When Nb3C2As (P6_3/mmc) is calculated with r²SCAN, the formation energy per atom is -0.70 eV atom⁻¹.

When IrAuIn2 (Pmmm) is calculated with GGA-PBEsol, the formation energy per atom is -0.05 eV atom⁻¹.

When WRh (Pmma) is calculated with vdW-DF3-opt1, the formation energy per atom is -0.19 eV atom⁻¹.

We ran HSE06 on HfSi3C4 (R3m) (remark: doubtful: it includes the strain energy of another functional's geometry) and found that its formation energy per atom is -0.13 eV atom⁻¹.

We ran r2SCAN+rVV10 on ZrV3C4 (Pmm2) (remark: doubtful: it includes the strain energy of another functional's geometry) and found that its formation energy per atom is -0.10 eV atom⁻¹.

When FeGeO3 (Pmma) is calculated with r²SCAN (remark: doubtful: it includes the strain energy of another functional's geometry), the formation energy per atom is -1.54 eV atom⁻¹.

We ran r²SCAN on Zr2NbMo3 (R-3m) and found that its formation energy per atom is -0.12 eV atom⁻¹.

When Ti2CoAl3 (R-3m) is calculated with LDA (remark: doubtful: it includes the strain energy of another functional's geometry), the formation energy per atom is -0.44 eV atom⁻¹.